Simulation summary

amorphous In-Ga-Zn oxide (In:Ga:Zn = 5:1:3), Zn atom (bonded to 5 O; 3.91 Å from the defect) at an O vacancy holding one H (charge +1; as H on metal; the missing O was bonded to 2 In and 2 Zn; nearest metals Zn at 1.7 Å, In at 2.5 Å, In at 2.7 Å, Zn at 2.8 Å and Ga at 3.1 Å) by LAK on r2SCAN geometries (remark: such values missed their lab check; a learned potential made the glass; includes a lasting rearrangement of the glass) -> ⁶⁷Zn quadrupole coupling constant (C_Q) -16.9 MHz
monoclinic (P21/c) Hf0.5Zr0.5O2 with In on 12.5% of the cation sites and Nb on 12.5% of the cation sites, stress-free, one quasi-random Hf12Zr12In4Nb4O64 cell by r2SCAN+rVV10 (remark: not checked against measurements) -> shortest pseudocubic lattice parameter 5.098 angstrom, middle pseudocubic lattice parameter 5.198 angstrom, longest pseudocubic lattice parameter 5.267 angstrom
Mo(110) with adsorbed SiCl by r2SCAN+rVV10//rev-vdW-DF2 (remark: the same calculation in rev-vdW-DF2 missed its lab check; some starts fell apart, so it may be short-lived) -> ΔE_form with SiH4, HCl and H2 gases as the energy reference -2.59 eV
Pca2_1 ZrO2:Al with 6.25% Al on the cation sublattice and 1.56% compensating plus 3.12% uncompensated V_O on the O sublattice, σ = 0, single SQS configuration, Zr30Al2O61 by DFT-LDA (remark: not checked against measurements) -> isotropic aggregate bulk modulus, (KV + KR)/2 213 GPa, Hill average of the shear modulus, μH 90 GPa
a single Ru adatom at a B step (with a triangular microfacet) of Ir(111) by RPBE (remark: the same calculation in r2SCAN+rVV10 missed its lab check on barriers; functionals disagree on its spin) -> activation energy for adatom hopping on the upper terrace 0.278 eV, step-edge diffusion barrier (hopping along the step's foot) 0.673 eV, barrier for adatom descent by rolling over the step edge, from the upper-edge site 0.272 eV, ΔEES for the hopping mechanism, ETS(descent) − ETS(terrace) 0.018 eV, activation energy for step descent via the exchange mechanism, starting at the upper edge 0.468 eV, Ehrlich–Schwoebel barrier for exchange (step-descent saddle energy minus terrace saddle energy) 0.214 eV
H2* cracking to 2 atomic H* on an Al3Sc(111) slab with an Al/Sc mixed termination by RPBE//rev-vdW-DF2 (remark: DFT didn't follow the whole path) -> activation barrier relative to the adsorbed reactant 0.52 eV, transition-state energy referenced to the vapor-phase reactant 0.43 eV
the gas-phase dissociative electron attachment e⁻ + MoO2ClI → MoO2I + Cl⁻ by B2GP-PLYP-D3(BJ)//ωB97X-D3(BJ) (remark: not checked against measurements) -> Eth (thermochemical, 0 K) 0.88 eV
alpha-quartz O2Si, complex formed by N substituting for O and P substituting for Si, charge +1, C1 symmetry, atom: the defect's P, with 3 O and 1 N as neighbours by r²SCAN -> largest wavenumber from the one-atom partial Hessian (rest of the lattice frozen) 754 cm^-1, single-atom vibrational frequency along the axis of intermediate stiffness with all other atoms frozen 730 cm^-1, ν̃_E (softest axis, all other atoms fixed) 688 cm^-1
gas-phase reaction Al(dmap)Cl2 → Al(CH3N(CH2)CH3)Cl2 + CH3CHO, dmap: 1-dimethylamino-2-propoxide by PBE0-D3(BJ) (remark: not checked against measurements) -> reaction enthalpy ΔrH at T = 298 K 274.3 kJ/mol, reaction entropy change, ΔSr, at 298 K and 1 bar 203 J/(mol K)
YAG (Al5O12Y3), C substituting for O by G0W0@r2SCAN + r2SCAN relaxation energies (remark: an unsure finite-size correction; a charge may not be stable; the host's gap may be too narrow; not converged with the cell's size; not checked against measurements) -> trap level Et − Ev (+4/+3) 3.13 eV, trap level Et − Ev (+3/+2) 2.99 eV
monoclinic HfO2, Ru in an interstitial position, N↑ − N↓ equivalent to 2 μB at q = +2 and 1 μB at q = +1 by HISS (remark: the spin is unsure; this method missed its lab check) -> trap level Et − Ev (+2/+1) 3.33 eV, trap depth Ec − Et (+2/+1) 3.25 eV
non-crystalline In–Ga–Zn oxide with [In]:[Ga]:[Zn] = 1:3:2, H atom (neighbours In at 2.25 Å (which has 4 O); nearest O at 2.32 and 2.63 Å) with the most spin in its sphere at interstitial H (charge 0; as H on metal; nearest metals In at 2.2 Å, Ga at 2.7 Å, Ga at 2.9 Å, Zn at 3.0 Å and Zn at 3.0 Å) by LAK on r2SCAN geometries (remark: a learned potential made the glass; this form is never the stable one in HSE06) -> isotropic hyperfine coupling a_iso(¹H) 1230 MHz, smallest-magnitude principal value of the ¹H hyperfine tensor 1229 MHz, principal value of A(¹H) with the second-largest magnitude 1229 MHz, principal value of A(¹H) with the largest magnitude 1233 MHz
AlF3 in amorphous form, ligand transfer F* + SiHCl(CH3)2 → Cl* + SiHF(CH3)2, which hands Cl to a top Al atom (originally bonded to 5 F), periodic surface cell, 1.39 nm² in area by ωB97M-V//r2SCAN+rVV10 (remark: not checked against measurements; one site of one small amorphous model) -> binding energy of the reactant on the surface before reaction (negative if bound) -1.15 eV, reaction energy at infinite separation of both reactants and products -0.08 eV, energy of the adsorbed product state with respect to the separated reactants -0.56 eV, product desorption energy 0.48 eV
first transition state in the aqueous oxidation of the Ge-Ge bond of Ge(OH)3-GeH3 (a cluster model of germanium) by peracetic acid, 3 further explicit waters, etchant at 1 mol/L, multistep oxidation; at this point: Ge-O forms by ωB97M-V/SMD//B3LYP-D4 -> Wiberg bond index of the Ge–Ge bond to the leaving group 0.91, IAO partial charge of the central Ge 1.33 e, net atomic charge of the leaving Ge from IAO population analysis 0.28 e, forming-bond Ge–O Wiberg index 0.13
HCl/cubic TaN(100) adsorption system (bare surface, distorted), coverage 0.65 per nm², reacted: split into Cl (on Ta) and H (on Ta), 1 Cl-H bond opened by rev-vdW-DF2 (remark: the same calculation in r2SCAN+rVV10 missed its lab check; the thin slab distorts; the surface is metastable, as it has a lower form) -> E_ads for reactive adsorption from the gas phase (negative if exothermic) -2.52 eV
SrTiO3 in its perovskite form, (110) film clamped to the lattice of BaSnO3, space group Cc, pseudocubic axes a ≤ b, single domain at 0 K and fixed strain by DFT-LDA (remark: the same calculation in r2SCAN+rVV10 missed its lab check; the cell is polar, so this may be a frozen ferroelectric's response; omits the quantum motion that keeps real SrTiO3 non-polar) -> out-of-plane dielectric constant between fields of ±1 MV/cm 43.9, P(1 MV/cm) − P(0) along the film normal 3.80 μC/cm2, stored energy density at an out-of-plane field of 1 MV/cm 1.90 J/cm³